Li2CdGeS4 (I-42m); HSE06; calculated band-gap energy 3.40 eV; vs measured: Li2CdGeS4 (Pmn21): band gap 3.1 eV
As1 Ba1 Sb1 (P2₁/m, monoclinic); r2SCAN+rVV10; ρ_calc 5.74 g cm⁻³; ΔE vs. competing phases -11 meV/atom; cohesive energy Ec 3.64 eV per atom; total DOS at the Fermi energy 0.32 per eV per atom
As2 Ca1 Si7 (Amm2, orthorhombic); r2SCAN; enthalpy of formation -0.21 eV per atom
NiAl2 (Fm-3m), (211) surface, no spin; r2SCAN; surface formation energy 1.48 J/m2
N5 Sc2 Y1 Zr2 (R3m, rhombohedral); r2SCAN; volume per atom 12.2 Å³ per atom
CsSnBi (Cmc21), (041) surface; r2SCAN (remark: may be polar); surface formation energy 0.31 J/m2
TiNbO3N (C2/m); r2SCAN+U with the gap of HSE06, with independent particles; k (film, λ = 248 nm) 1.52; Re(ñ) of the film at 248 nm 2.84
lutetium orthoaluminate (Pnma, orthorhombic); r2SCAN; enthalpy of formation -3.61 eV per atom
CdZn3Te4 (I-42m), carriers: electrons; a thermal average over PBEsol's bands (fitted to HSE06's, with spin-orbit coupling); HSE06 conductivity effective mass of electrons 0.119 mₑ
Ba3SnTe4Br2 (Cmc21); HSE06; calculated smallest direct band-gap energy Eg,dir 1.99 eV; calculated electronic band gap Eg with SOC included 1.68 eV
lanthanum orthovanadate (P2₁/c, monoclinic), temperature: 600; HSE06; κL along c at 600 K (HSE06, phonon BTE) 1.49 W/(m·K)
C2 W1 Y1 (Pnma, orthorhombic), (1 0 1) face; r2SCAN; surface formation energy 1.90 J/m2
K3SbS3 (P213); r2SCAN+rVV10; shear modulus of elasticity 11 GPa; Young's modulus 27 GPa
Ag1 Cu3 O2 (R-3m, rhombohedral), temperature: 600, bands: hse06, carriers: holes, doping: 19; perturbation theory (r2SCAN+U); clamped-ion permittivity ε∞ used for AMSET transport calculations 6.9
chalcopyrite zinc silicon diarsenide; DD-RSH-CAM with spin-orbit coupling; calculated excess of the smallest direct bandgap over the fundamental bandgap at the DD-RSH-CAM level 0.00 eV
Li2SrZr2N4 (R-3m), temperature: 300, bands: hse06, carriers: electrons, doping: 19; r2SCAN's bands fitted to HSE06's (with spin-orbit coupling); HSE06+SOC band gap of the bands used 1.73 eV